Crystal; Case; Functional; Remark; Computed band gap [eV]
AbA/CaC/BcB/CaC/AbA/BcB stacking of 6-layer MoS2; bottom-up stacking notation, uppercase anions; HSE06 on r2SCAN+rVV10 geometries; not checked against measurements; 1.46